orthorhombic lanthanum gadolinium oxide La7GdO12 (space group I212121), (011)-oriented surface, La4O6-terminated, with LaO2 beneath, from the bulk band edges / r2SCAN meta-GGA / ionisation energy: 4.41 eV